First-principles data

HSE06 run on indium gallium zinc oxide (InGaZnO4) (P2/m), Os substitutional on Ga (Os_{Ga}), Ga and Zn ordered in rows, charge +2, spin 1/2, about Cs symmetry, nucleus: Os with 5 O at 1.82 to 2.06 Å, part of the defect and with the most spin (remark: transition-metal guests' couplings missed their lab check; much of the isotropic part may be the PAW potential's error; the PAW potential made test molecules' isotropic parts too large; the orbital term is left out, and may be large; the isotropic part lacks core polarization; in a test radical the isotropic part was over 25% off the all-electron value) finished: ¹⁸⁹Os HFC constant a_iso = -333 MHz